DFT results

1. Ruddlesden-Popper strontium orthotitanate: hybrid DFT (HSE06) calculated minimum direct energy gap 3.76 eV, mass density 5.05 g/cm³, ΔE vs. competing phases -11 meV/atom [lab value: density = 4.7 g/cm³]
2. titanium tantalum oxide TiTaO$_4$ [I$\bar{4}$m2], (100) surface plane: DFT (PBEsol) electron work function 3.20 eV
3. cadmium silicon phosphide (CdSiP$_2$) [Pna2$_1$]: HSEsol, of the electrons alone, at long wavelengths Δn 0.044, RI 3.008 [lab value: CdSiP2 (I-42d): size of the birefringence = 0.051 (at 2066 nm, 300 K, negative birefringence (ne < no)), refractive index = 3.379 (at 632.8 nm, along c, 300 K)]
4. potassium rhodium selenide KRhSe$_2$ [R$\bar{3}$m]: r2SCAN+rVV10 shear modulus μ 34 GPa, Young's modulus (Y) 86 GPa
5. europium tantalum tungsten sulfide EuTa$_2$WS$_6$ [Amm2], temperature: 300: Boltzmann equation in r2SCAN r2SCAN average phonon linewidth-to-frequency ratio at 300 K 0.4 %, Wigner coherence term as a fraction of the total lattice thermal conductivity at 300 K (r2SCAN, Boltzmann transport) 0.95 %
6. CaSb2O4 [C2/m]: DFT (r2SCAN) shear modulus μ 16 GPa, Young's modulus (Y) 39 GPa
7. sodium tantalum tungsten oxide Na$_2$TaWO$_6$ [R$\bar{3}$]: phonons alone in PBEsol, at 300 K, with spin-orbit coupling intrinsic (phonon-limited) resistivity ρ$_e$-ph at T = 300 K with spin-orbit coupling (SOC) 12.72 uOhm cm, electron MFP at 300 K, SOC included 16.7 nm
8. TiGa3 [I4/mmm]: DFT (r2SCAN) spin polarization P of the electric current (P < 0 for minority spin) 0.00 %, minimum plasma frequency over all directions 3.14 eV, maximum plasma frequency over all directions 4.74 eV, electron mean free path–resistivity product λρ_0 18.5 10⁻¹⁶ Ω m², ρλ along the best axis 15.3 10⁻¹⁶ Ω m², resistivity times electron mean free path along the axis where the product is largest 31.8 10⁻¹⁶ Ω m²
9. lithium copper zinc silicide Li$_{19}$Cu$_2$Zn$_3$Si$_8$ [R3m]: DFT (r2SCAN) photon-energy span of the hyperbolic band 0.00 eV, C* value in CIELAB colour space 9, CIELAB L* 64, CIELAB a* 1, CIELAB b* -9, plasma energy (minimum over polarisation directions) 0.84 eV
10. gamma-bismuth triborate: DFT (r2SCAN) formation energy -2.19 eV atom⁻¹
11. Au$_4$SiSe$_4$ [I$\bar{4}$2m], temperature: 900, bands: hse06, carriers: holes, doping: 19: perturbation theory (r2SCAN) electronic contribution to the dielectric constant as entered in AMSET 9.8
12. magnesium aluminum silicide MgAl$_3$Si$_4$ [Im$\bar{3}$m]: DFT (r2SCAN) median-to-maximum ratio of the plasma frequencies along the three principal axes 1, fraction of incident solar radiation absorbed by a flat surface 7 %, T$_{vis}$ (daylight, 10 nm thick film) 7 %, localized surface plasmon resonance quality factor −ε$_1$/ε$_2$ at 300 nm 5.27, spectral reflectance at 300 nm 91 %, reflectance contrast between polarisations at 300 nm 0 points
13. NbSbO$_5$ [C2/m]: hybrid DFT (HSE06) formation energy -2.01 eV atom⁻¹
14. CdAlSiAs3 [C2221], (310) surface: DFT (r2SCAN) specific surface energy 0.69 J/m²
15. barium gold tin telluride BaAu$_2$SnTe$_4$ [P$\bar{4}$2$_1$c]: a fit to the RPA's screening (on r2SCAN's bands) inverse screening radius 1.15 Å⁻¹
16. neodymium nitride (NdN) [P6$_3$mc]: hybrid DFT (HSE06) (remark: 4f levels left out) calculated band-gap energy 2.26 eV